HSE06 run on CdSnSSe (P4/mmm, no. 123), in the PbSnSSe lattice finished: calculated band gap = 0.00 eV
PBE run on zircon-type ZrSiO4, uniaxial [110] strain of -1.5% finished: calculated Eg^dir = 4.837 eV
r2SCAN run on AuAg2Sn (P-6m2) finished: V/N = 19.5 Å3/atom
PBEsol run on Sr2PbHfO6 (Fm-3m, no. 225) finished: ΔHf = -2.57 eV atom⁻¹
PBEsol run on Cr2FeCoO6 (R3, no. 146), ε_biax = +0.5% in the (11-20) plane finished: maximum site-projected spin moment = 3.417 Bohr magnetons, strain-induced change in total energy = 0.370 meV atom⁻¹, average of the two in-plane principal stresses (tension taken as positive) = 1.347 GPa
PBE run on wurtzite GaP (P63mc) finished: Voigt–Reuss–Hill shear modulus = 50.55 GPa, Young's modulus E in the Hill approximation = 124.0 GPa, elastic tensor component C11 = 149.3 GPa, elastic tensor component C12 = 45.86 GPa, elastic tensor component C13 = 29.40 GPa; vs measured: GaP (F-43m): shear modulus = 56 GPa (polycrystal, 298 K), Young's modulus = 140 GPa
PET-OMat-S (machine-learned potential) run on Ag5NiSn2 (Pmmn, no. 59) finished: minimum optical phonon frequency ω_min at the Γ point (imaginary modes negative) = 11.06 cm^-1
PBEsol run on CuTe, ultrathin sheet finished: minimum optical phonon frequency ω_min at the Γ point (imaginary modes negative) = 61.70 cm^-1
BLYP run on Co3In2Te2 (R-3m, no. 166), FM (remark: doubtful: it includes the strain energy of another functional's geometry) finished: ΔHf = 0.33 eV atom⁻¹
LDA run on stishovite (SiO2) (P42/mnm) finished: cell parameter a = 4.163 Å, lattice parameter c = 2.673 Å, calculated density = 4.308 g/cc, mean nearest-neighbour distance = 1.760 Å; vs measured: a = 4.179, c = 2.665 Å (stishovite, 298 K, X-ray diffraction), density = 4.287 g/cm³ (stishovite, X-ray density)
PBE+U run on Sr5V2SbO10 (Cm, no. 8) finished: magnetic moment per atom = 0.17 Bohr magnetons per atom
B3LYP run on Ba5P4 (Pnma, no. 62), uniaxial [001] strain of -0.8% finished: calculated band gap = 2.19 eV